AM05 run on Sr₂AgGa (1 1 0) surface [P4/mmm], 8.1 Å thick film finished: work function = 2.15 eV
DFT-HSE06 run on MgRuAs [Pnma], Va_Ru⁰ defect, calculated in a cell of 24 atoms finished: DOS within ~0.4 eV of EF = 0.321 states/eV per atom
DFT-PBEsol run on Ba₃SnN (11-20) surface [P6₃/mmc], 15.1 Å thick film finished: DOS within ~0.2 eV of EF = 0.861 states/eV per atom
DFT-PBEsol run on TiNbO₄ (1 0 0) surface [Pmma], 5.8 Å thick film finished: DOS within ~0.2 eV of EF = 0.414 states/eV per atom, spin polarization near the Fermi level = 31.88 %, maximum spin magnetic moment on a single atom = 0.159 Bohr magnetons
DFT-r2SCAN run on NbMoPd₄ [Pmmm] finished: ΔHf = -0.27 eV atom⁻¹
HISS run on Tl2MnCl2Br4 [I4/mmm], (101) surface, 17.1 Å film finished: conduction band minimum below the vacuum level = 6.32 eV
DFT-HSE06 run on Mg₂Sc₆O (1 1 1) surface [Fm-3m], 10.4 Å thick film finished: DOS within ~0.2 eV of EF = 0.647 states/eV per atom
DFT (LDA) run on TlGeF2Br [P21/m] finished: V/N = 21.6 Å³/atom
DFT-PBEsol run on LaPd₅Ag₂ [C2/m], Au_Pd defect (next to 4 Ag, 2 La and 6 Pd), substituted fraction x = 1/20 finished: DOS within ~0.4 eV of EF = 0.313 states/eV per atom
rVV10 run on GeSb₂Te₄ [R3m], Zn_Sb defect (site 1 of 2), substituted fraction x = 1/8 (remark: doubtful) finished: substitution energy E_sub = -0.01 eV
PET-OMAD-S (machine-learned potential) run on RuPdSb [F-43m] finished: bulk modulus B0 = 161 GPa
HISS run on Nb₂Rh₃Zn (1 1 0) surface [P4/mmm], 8.1 Å thick film finished: DOS within ~0.2 eV of EF = 0.620 states/eV per atom
HSE12 run on SrCa₂Zn₂Ga₂ (11-20) surface [R-3m], 9.0 Å thick film (remark: doubtful: it includes the strain energy of another functional's geometry) finished: γ_surf = 0.85 J/m²
DFT-PBEsol run on ordered Mg₀.₂₅Hg₀.₇₅Te (11-20) surface [R3m], 11.5 Å thick film finished: conduction band minimum below the vacuum level = 4.33 eV
DFT-r2SCAN run on BaZn₂Sb₂ (11-20) surface [P-3m1], 6.8 Å thick film finished: conduction band minimum below the vacuum level = 2.84 eV
DFT-HSE06 run on Ag₂TeI₆, 2D sheet finished: conduction band minimum below the vacuum level = 4.13 eV
DFT-PBEsol run on A15 W₃Si finished: DOS within ~0.4 eV of EF = 0.434 states/eV per atom, Hill shear modulus = 149.7 GPa, Hill-averaged Young's modulus = 384.4 GPa, second-order elastic constant C11 = 562.5 GPa, second-order elastic constant C12 = 163.7 GPa, second-order elastic constant C44 = 123.4 GPa
r²SCAN+rVV10 run on Rb2LiInF6 [Fm-3m], Ba substituting for Rb, 1 in 8 finished: substitution energy E_sub = -0.40 eV
DFT-HSE06 run on Ti₅Al₂N₃ [R-3m], Zr_Ti defect (site 2 of 3), substituted fraction x = 1/20 finished: substitution energy E_sub = 0.56 eV
BEEF-vdW run on CaScMg4Cu4 [P-1] finished: DOS within ~0.4 eV of EF = 0.582 states/eV per atom
B1WC run on 3R-GaSe, Mo_Se defect (site 2 of 2), substituted fraction x = 1/14 finished: net magnetic moment of the simulation cell (spin only) = 2 Bohr magnetons, maximum spin magnetic moment on a single atom = 1.816 Bohr magnetons
PET-OMat-S (machine-learned potential) run on Ti3FeCoIr [I4/mmm] finished: bulk modulus B0 = 178 GPa
HSE06+D3(BJ) run on SnPt₃S₄Se₄ [P3m1], Sn_Pt⁰ defect (site 2 of 3), calculated in a cell of 36 atoms finished: computed largest gap near EF = 0.612 eV, computed energy gap between occupied and unoccupied states = 0.612 eV
DFT-PBEsol run on CuHg₂GaTe₃S [Cm] finished: V/N = 28.1 Å³/atom
mBEEF run on Ti3Te [Pm-3m], (111) surface, 7.1 Å film (remark: doubtful: it includes the strain energy of another functional's geometry) finished: γ_surf = 1.33 J/m²
DFT-r2SCAN run on Sc₂InN, (10-10) slab, about 14 Å thick, orientation given in the ordered crystal's axes, with aluminum in place of the outermost indium finished: DOS within ~0.2 eV of EF = 0.620 states/eV per atom
HISS run on Ge₂ZrF₈ [C2/m] (remark: doubtful) finished: hole effective mass (harmonic mean over directions) = 1.672 mₑ
DFT-PBEsol run on V₂TiMoO₈ [Immm] finished: net magnetic moment μ = 0.30 Bohr magnetons per atom
r²SCAN+rVV10 run on Cu₂SnTe₃ [Cm] finished: DOS within ~0.4 eV of EF = 0.161 states/eV per atom
optB88-vdW run on zeta′-Au₅Sn, Na_Sn defect, substituted fraction x = 1/4 (remark: doubtful) finished: DOS within ~0.4 eV of EF = 0.324 states/eV per atom
DFT-HSE06 run on Ga₄Al₂PAs₅ [Pm] finished: computed largest gap near EF = 2.027 eV, computed energy gap between occupied and unoccupied states = 2.027 eV
BEEF-vdW run on Ti7Al6 [R-3m] finished: DOS within ~0.4 eV of EF = 0.872 states/eV per atom